DFT results

| Crystal | Symmetry | System | Theory | Remark | Result |
|---|---|---|---|---|---|
| Sr8Ag3Te10 | P-3m1 | - | DFT-r2SCAN | - | mass density 5.18 g/cm³; energy relative to the most stable decomposition products 39 meV atom⁻¹; cohesion energy 3.71 eV/atom; N(E<sub>F</sub>) 0.30 per eV per atom |
| monoclinic CdBe<sub>4</sub>Te<sub>5</sub>(10-3) surface | P2<sub>1</sub>, #4 | - | r2SCAN+rVV10 | - | surface energy γ 0.47 J/m^2 |
| monoclinic ordered Sn<sub>0.1</sub>Si<sub>0.9</sub> | P2<sub>1</sub>, #4 | - | the study of doping limits (r2SCAN+rVV10, against HSE06's band edges) | - | p-type Fermi-level pinning energy above the valence-band maximum -1.42 eV; n-type doping limit below the CBM -0.94 eV |
| hexagonal MgHf<sub>2</sub>TiN<sub>4</sub> | P-6m2, #187 | - | DFT-r2SCAN | - | atomic volume 10.9 Å^3/atom |
| tetragonal Hf<sub>4</sub>MoGe<sub>3</sub>(301) surface | I4/mcm, #140 | - | DFT-r2SCAN | - | surface energy γ 2.02 J/m^2 |
| trigonal Al<sub>2</sub>V<sub>4</sub>O<sub>9</sub> | P-3c1, #165 | - | DFT-r2SCAN | - | atomic volume 9.5 Å^3/atom |
| In2Ge2S5 | Pna21 | - | DFT-HSE06 | - | calculated lowest direct bandgap 2.52 eV; calculated band gap including spin-orbit coupling 2.52 eV |
| tetragonal KLiAgSbS<sub>4</sub> | P-42<sub>1</sub>m, #113 | - | DFT-r2SCAN | - | E<sub>f</sub> -0.76 eV/atom |
| monoclinic Cs<sub>20</sub>BiAs<sub>3</sub>S<sub>16</sub>F<sub>8</sub> | Cm, #8 | - | HSEsol | - | calculated band gap including spin-orbit coupling 2.73 eV; mass density 3.70 g/cm³; energy relative to the most stable decomposition products 65 meV atom⁻¹ |
| orthorhombic TiCoCu<sub>2</sub> | Pmmn, #59 | - | DFT-r2SCAN | - | charge-current spin polarization P<sub>j</sub> (majority spin positive) 0.00 %; smallest principal plasma frequency 2.60 eV; ħω_p (largest principal component) 2.69 eV; resistivity–mean free path product 22.7 10⁻¹⁶ Ω m²; resistivity–mean free path product along the most favorable axis 21.3 10⁻¹⁶ Ω m²; ρλ figure of merit along the least favorable axis 24.2 10⁻¹⁶ Ω m² |
| LuP2O2N3 | Pnma | - | DFT-r2SCAN | - | magnetic moment 0.00 μB per atom |
| RbNa2BiTe3 | P213 | interstitial H | r2SCAN+rVV10, against HSE06's band edges | - | donor ionisation energy (E<sub>C</sub> − E<sub>D</sub>) 0.94 eV; acceptor transition level relative to the valence band maximum 1.29 eV; ionization energy of the deepest defect level, measured from the nearer band edge 0.94 eV |
| orthorhombic CdV<sub>2</sub>O<sub>4</sub>(OH)<sub>2</sub> | Pnma, #62 | - | DFT-r2SCAN | - | rigidity modulus 42 GPa; tensile modulus 108 GPa |
| trigonal PbYIO<sub>6</sub> | P-31c, #163 | - | r2SCAN+rVV10 | - | atomic volume 15.2 Å^3/atom |
| hexagonal Mg<sub>2</sub>RhGe | P6<sub>3</sub>/mmc, #194 | - | DFT (LDA) | - | E<sub>f</sub> -0.53 eV/atom |
| tetragonal Fe<sub>3</sub>Cd | P4<sub>2</sub>/mcm, #132 | - | DFT-r2SCAN | - | E<sub>f</sub> 0.18 eV/atom |
| ZnMn3B4 | Pmmm | (013) surface plane | DFT-r2SCAN | - | work function 4.65 eV |
| orthorhombic Pr<sub>2</sub>SeS<sub>2</sub> | Pnma, #62 | - | r2SCAN+rVV10 | - | mass density 5.63 g/cm³ |
| Gd3NTe3 | Cmce | - | r2SCAN+rVV10 | - | maximum local magnetic moment 6.85 μB; spontaneous magnetization 0.00 T; magnetic energy difference ΔE = E<sub>other</sub> − E<sub>FM</sub> (lowest-energy other order) -3 meV per magnetic atom |
| monoclinic MoSiO<sub>2</sub>(PO<sub>4</sub>) | P2<sub>1</sub>/c, #14 | - | r2SCAN+U+rVV10 | - | magnetic moment 0.00 μB per atom |
| orthorhombic K<sub>2</sub>MoO(O<sub>2</sub>)F<sub>4</sub> | Cmc2<sub>1</sub>, #36 | - | derived from HSE06, and from the study of self-trapping (r2SCAN+rVV10, with the carrier's self-interaction removed), with any spin-orbit correction | - | calculated energy gap, corrected for any spin-orbit coupling, minus the depth of the self-trapped hole (STH) state measured from the VBM 1.26 eV |
| rhombohedral Mg<sub>3</sub>Ni<sub>5</sub>Pt | R-3m, #166 | neutral vacant magnesium site, Mg-rich | DFT-r2SCAN | - | E<sub>f</sub> 2.21 eV |
| antifluorite Cu<sub>2</sub>Se(110) surface | - | - | DFT-r2SCAN | perhaps lowered by a distortion | surface energy γ 0.04 J/m^2 |
| monoclinic Mo<sub>36</sub>N<sub>19</sub> | Cm, #8 | - | DFT-r2SCAN | - | E<sub>f</sub> -0.36 eV/atom |